{"compound": "hexagonal lithium manganese borate", "system": "neutral F(i), 36-atom supercell, referenced to the pure elements", "method": "r2SCAN+rVV10", "remark": "not the ground state", "E_form [eV]": -2.19}
{"compound": "Pt5Zn2Al(100)", "space_group": "Pbam", "system": "13.5 Å thick layer", "method": "HSE", "theoretical bandgap energy [eV]": 0.00}
{"compound": "TaPt4Zn3", "space_group": "P4/mmm", "system": "neutral Va(Pt) (next to 4 Pt, 4 Ta and 4 Zn), 32-atom simulation cell", "method": "OFR2", "electronic density of states near the Fermi level (within about 0.4 eV) [states/eV per atom]": 0.372}
{"compound": "2H-niobium disulphide", "space_group": "P6_3/mmc", "method": "GFN1-xTB (tight binding)", "remark": "doubtful: it relaxed to a cell whose proportions differ from the given one's by over 8%", "electronic density of states near the Fermi level (within about 0.4 eV) [states/eV per atom]": 1.019}
{"compound": "Ag2CdSiS2Se2", "space_group": "Fmm2", "system": "(110) surface, 8.5 Å film", "method": "r²SCAN", "surface formation energy [J/m²]": 0.69}
{"compound": "CuIn2PSe2", "space_group": "I-4m2", "system": "(100) surface, 10.3 Å film", "method": "DFT-LDA", "valence band maximum below the vacuum level [eV]": 4.78}
{"compound": "cesium manganese tribromide", "space_group": "P6_3/mmc", "method": "SevenNet-l3i5 (machine-learned potential)", "remark": "not the ground state", "C44 [GPa]": 1.48, "Voigt-Reuss-Hill Poisson ratio ν_VRH": 0.348, "lab value": "C44 = 2.9 GPa (single crystal, 298 K, ultrasonic phase comparison)"}
{"compound": "BaLaRu2Ge2", "space_group": "P4mm", "system": "neutral Va(Ge) (site 2 of 2), 24-atom supercell, referenced to the pure elements", "method": "MS-B86bl", "remark": "doubtful: it includes the strain energy of another functional's geometry", "E_form [eV]": 3.67}
{"compound": "Ta2IrRu5Si4", "space_group": "I4/mmm", "method": "MACE-MPA-0 (machine-learned potential)", "volume per atom [A^3/atom]": 13.8}
{"compound": "TaRuCu2", "space_group": "I4/mmm", "system": "(100) surface, 5.4 Å film", "method": "GGA-PBEsol", "WF [eV]": 4.65}
{"compound": "CaLaAg4Si4", "space_group": "P4/mmm", "method": "GGA-PBEsol", "electronic density of states near the Fermi level (within about 0.4 eV) [states/eV per atom]": 0.275}
{"compound": "BaCa2Mg", "system": "thin film exposing the (110) face, around 12 Å in thickness, indices relative to the ordered structure's axes, outermost Ca exchanged for Li", "method": "GGA-PBEsol", "remark": "doubtful", "electronic density of states near the Fermi level (within about 0.2 eV) [states/eV per atom]": 0.915}
{"compound": "Ru3Rh(100)", "space_group": "Imm2", "system": "4.0 Å thick layer", "method": "HSE", "remark": "doubtful: it includes the strain energy of another functional's geometry", "surface formation energy [J/m²]": 3.18}
{"compound": "La3Ga3Al", "space_group": "P-1", "system": "neutral Va(La) (next to 7 Ga and 4 La), 28-atom simulation cell", "method": "r²SCAN", "electronic density of states near the Fermi level (within about 0.4 eV) [states/eV per atom]": 0.663}
{"compound": "CaAg2Si2", "space_group": "I4/mmm", "system": "neutral O(i), 25-atom supercell, referenced to the pure elements", "method": "GGA-PBEsol", "E_form [eV]": -2.19}
{"compound": "LaRhAl11", "space_group": "P-1", "method": "GGA-PBEsol", "electronic density of states near the Fermi level (within about 0.4 eV) [states/eV per atom]": 0.408}
{"compound": "RbCuMnTeS", "space_group": "C222_1", "method": "HLE17", "remark": "not the ground state", "net spin moment [μB/atom]": 1.00}
{"compound": "SrMgSi", "space_group": "Pnma", "system": "Sc substituting for Sr, 1 in 16", "method": "HISS", "remark": "doubtful", "total magnetic moment per cell [μ_B]": 1}
{"compound": "Ti5InBi2", "space_group": "I4/mcm", "system": "(101) surface, 12.0 Å film", "method": "GGA-PBEsol", "WF [eV]": 3.98}
{"compound": "Y4Co4InGa", "space_group": "P4/m", "method": "r²SCAN", "remark": "doubtful: it relaxed to a cell whose proportions differ from the given one's by over 8%", "net spin moment [μB/atom]": 0.41}
{"compound": "MnFePdNi(11-20)", "space_group": "P3m1", "system": "5.1 Å thick layer", "method": "HSE", "electronic density of states near the Fermi level (within about 0.2 eV) [states/eV per atom]": 0.197, "spin polarisation near the Fermi level [%]": 20.13, "largest on-site spin moment [μ_B]": 4.143}
{"compound": "HfWTi2O8", "space_group": "Cmmm", "system": "neutral O vacancy (next to 2 Ti and 1 W), 24-atom cell", "method": "PBEsol+DMFT", "largest screened d-shell local moment in the paramagnetic phase [μ_B]": 0.065, "largest instantaneous d-electron local moment [μ_B]": 1.238}
{"compound": "Y3Ag2In(101)", "space_group": "P4/mmm", "system": "10.3 Å thick layer", "method": "r²SCAN", "mean NN distance [Å]": 3.083, "extent of the slab's atomic coordinates along the surface normal [Å]": 8.828, "smallest interatomic separation [Å]": 2.971}
{"compound": "Ba2CdZnO2S2", "space_group": "P3m1", "method": "GGA-PBEsol", "formation energy [eV atom⁻¹]": -1.77}
{"compound": "BaPt2As2(100)", "space_group": "I4/mmm", "system": "4.5 Å thick layer", "method": "DFT-LDA", "electronic density of states near the Fermi level (within about 0.2 eV) [states/eV per atom]": 0.882}
{"compound": "Y3C2", "space_group": "R-3m", "method": "r2SCAN+SOC", "electronic density of states near the Fermi level (within about 0.2 eV) [states/eV per atom]": 0.260}
{"compound": "Hf2ZrS4Te2", "space_group": "C2/m", "system": "freestanding sheet, thickness 1 layer", "method": "HSE06+D3", "valence band maximum below the vacuum level [eV]": 5.38}
{"compound": "ZrTiPd(001)", "space_group": "P4/nmm", "system": "10.5 Å thick layer", "method": "GGA-PBEsol", "electronic density of states near the Fermi level (within about 0.2 eV) [states/eV per atom]": 1.869}
{"compound": "CoSnF6", "space_group": "R-3", "system": "(10-10) surface, 4.5 Å film", "method": "WC", "WF [eV]": 6.12}
{"compound": "TiIr4Al5", "space_group": "P4/mmm", "method": "rev-vdW-DF2", "remark": "doubtful: it includes the strain energy of another functional's geometry", "formation energy [eV atom⁻¹]": -0.78}
{"compound": "Ag4Cu3", "space_group": "R-3m", "system": "neutral Ag(Cu) (next to 12 Cu), 28-atom simulation cell", "method": "GGA-PBEsol", "electronic density of states near the Fermi level (within about 0.4 eV) [states/eV per atom]": 0.271}
{"compound": "ScBiSb2Se6", "space_group": "Cm", "system": "sheet, 1 layer", "method": "rVV10", "remark": "doubtful", "valence band maximum below the vacuum level [eV]": 5.48}